Simulation summary

formula & case & functional & remark & result \\
\hline
isolated slab with 6 metal-atom layers built from bulk P21/c ZrO$_{2}$ in the (001) orientation & F substituted for O at 2 F per O, 2 O replaced per 27 Å² on each face & HSE06 on r²SCAN+rVV10 geometries & not checked against measurements; the k-mesh can miss a band edge & ionisation energy (mean of both faces) 10.27 eV; electron affinity (mean of both faces) 4.87 eV; computed band gap (counting any surface states) 5.4 eV \\
substrate-free alpha-Al$_{2}$O$_{3}$ film (R$\bar{3}$c corundum) with (11$\bar{2}$0) orientation and 6 layers of cations & lattice allowed to relax in the film plane, areas evaluated as cut, nothing adsorbed, axes of the 4.8 × 4.8 × 13.0 Å cell & one-shot HSE06 on r²SCAN+rVV10 orbitals and geometries & this method missed its lab check; the k-mesh can miss a band edge & ionisation energy (from the bulk band edge, mean of both faces) 9.66 eV \\
isolated slab with 3 metal-atom layers built from bulk P21/c Hf$_{0.5}$Zr$_{0.5}$O$_{2}$ in the (100) orientation & Hf/Zr/Hf/Zr plane sequence, bare faces & r²SCAN+rVV10 & the same calculation in HSE06 missed its lab check; it may have no barrier to the lower form; only metastable; the k-mesh can miss a band edge & ionisation energy (from the bulk band edge, face with the higher vacuum level) 7.98 eV; ionisation energy (from the bulk band edge, face with the lower vacuum level) 6.83 eV \\
freestanding (0001)-oriented film of wurtzite ZnO (P63mc, 2 cation layers thick) & 2×2 cell, with 1 × (O²⁻ added on the positive face and O²⁻ taken off on the negative face) per 36 Å² cell, faces named by its polarization as cut & one-shot HSE06 on r²SCAN+rVV10 orbitals and geometries & not checked against measurements; the film left that phase as it relaxed, and what it became depends on the search; the phase may yet survive in DFT; the k-mesh can miss a band edge & ionisation energy (polarization's positive face) 6.58 eV; ionisation energy (polarization's negative face) 6.58 eV; electron affinity (polarization's positive face) 3.33 eV; electron affinity (polarization's negative face) 3.34 eV; computed band gap (counting any surface states) 3.2 eV \\
freestanding (001)-oriented HfO$_{2}$ thin film 6 cation layers thick, cut from the ferroelectric orthorhombic Pca2_1 phase & c as the polar axis, each termination takes up 3 H$_{2}$O per cell of area 26 Å², terminations named for their as-cleaved polarity & one-shot HSE06 on r²SCAN+rVV10 orbitals and geometries & not checked against measurements; the film left that phase as it relaxed, and what it became depends on the search; some molecules are loosely bound and turn easily; sensitive to the arrangement of H; the k-mesh can miss a band edge & ionisation energy (polarization's positive face) 7.07 eV; ionisation energy (polarization's negative face) 8.35 eV; electron affinity (polarization's positive face) 1.22 eV; electron affinity (polarization's negative face) 2.50 eV; computed band gap (counting any surface states) 5.8 eV \\
isolated slab with 6 metal-atom layers built from bulk P42/nmc HfO$_{2}$ in the (101) orientation & indices referred to a 3.6 × 3.6 × 5.2 Å cell, clean surfaces, 1 Be substituting for Hf and 1 O vacancy per 45 Å² surface cell, dopants in the top cation layer & r²SCAN+rVV10 & not checked against measurements; the doped film is only metastable; the k-mesh can miss a band edge & ionisation energy (face near the dopants) 6.54 eV; ionisation energy (far face) 6.46 eV; electron affinity (face near the dopants) 2.49 eV; electron affinity (far face) 2.41 eV; computed band gap (counting any surface states) 4.0 eV \\
(001)-cut slab of alpha-PbO$_{2}$-type SnO$_{2}$ (Pbcn) with 5 cationic layers and vacuum on both sides & indexed with a = 4.7 Å, b = 5.7 Å, c = 5.2 Å, no adsorbates & one-shot HSE06 on r²SCAN+rVV10 orbitals and geometries & this method missed its lab check; the k-mesh can miss a band edge & ionisation energy (from the bulk band edge, mean of both faces) 9.09 eV \\
cubic MgO (100) slab model (rock salt, Fm-3m, 8 cation layers, no substrate) & 2×2 surface unit cell, area 35 Å², HF adsorbed on both sides, 2 on each & r²SCAN+rVV10 & not checked against measurements; sensitive to the arrangement of H; the k-mesh can miss a band edge & ionisation energy (mean of both faces) 6.59 eV; electron affinity (mean of both faces) 1.60 eV; computed band gap (counting any surface states) 5.0 eV \\
unsupported slab model of β-Ga$_{2}$O$_{3}$(100) built from 6 cation layers of the C2/m crystal & indices based on a 12.2 × 3.0 × 5.8 Å unit cell, -2% in-plane biaxial strain, no adsorbates & r²SCAN+rVV10 & the same calculation in HSE06 missed its lab check; the k-mesh can miss a band edge & ionisation energy (from the bulk band edge, mean of both faces) 7.38 eV \\